When LiErO2 [P21/c] is calculated with DFT-HSE06 (remark: 4f levels left out), the theoretical bandgap energy is 5.8 eV.

We ran DFT-r2SCAN on chalcopyrite silver aluminium sulfide and found that its shear modulus is 21 GPa and its E-modulus is 56 GPa.

We ran DFT-r2SCAN on interstitial C in ScFeB4 [Pbam] and found that its volume change on inserting one C atom is 11.4 Å^3 and its change in the cell's net magnetic moment due to a single carbon interstitial is 0.71 Bohr magnetons.

We ran DFT-r2SCAN on Na2IrO3 [C2/m] (remark: the magnetic order is undecided) and found that its net magnetic moment μ is 0.0 μB per atom.

We ran DFT-r2SCAN on NaAlSeS [I212121] and found that its ρ is 2.77 g/cm3 and its atomization energy per atom is 3.86 eV/atom.

We ran DFT-r2SCAN on Ti2Ta3Mo4 [I4/mmm] (slab: large) (remark: −2.67 eV on another face) and found that its adsorption energy E<sub>ads</sub> of O at the r2SCAN level is -2.412 eV.

We ran DFT-r2SCAN on BaMnS<sub>2</sub> [#62] and found that its ρ is 4.19 g/cm3, its signed distance to the hull of all other phases (positive above) is -11 meV/atom and its atomization energy per atom is 4.61 eV/atom. Experimentally, it has a density of 4.11 g/cm³ (SrZnO2 type, pycnometry).

When the (100) facet of B2 RhGa [#221] is calculated with DFT-r2SCAN, the workfunction is 4.4 eV.

We ran HSE06+D3 on Sb(SO4)F3 [P212121] and found that its theoretical minimum direct band gap is 5.21 eV, its ρ is 3.70 g/cm3 and its signed distance to the hull of all other phases (positive above) is -57 meV/atom.

When Mn<sub>3</sub>Co<sub>2</sub>RhAs<sub>3</sub> [#38] is calculated with DFT-r2SCAN, the volume per atom is 14 Å^3/atom.

We ran DFT-r2SCAN on ScIr<sub>5</sub> [#65] and found that its shear modulus is 169 GPa and its E-modulus is 424 GPa.

When AsS2 [C2/m] is calculated with optB86b-vdW, the ρ is 3.62 g/cm3 and the signed distance to the hull of all other phases (positive above) is 20 meV/atom.